Simulation summary

Calculations on a neutral Si-on-Pd antisite in Hf3PdNiSi3 (Amm2) (48-atom cell) with PBEsol yield a density of states within about 0.4 eV of the Fermi energy of 0.429 states/eV per atom.
With MS1, we obtain for monoclinic Y₂ScIn₃Se₆ (C2/m, no. 12) (remark: doubtful) a CBM effective mass of 1.32 m₀.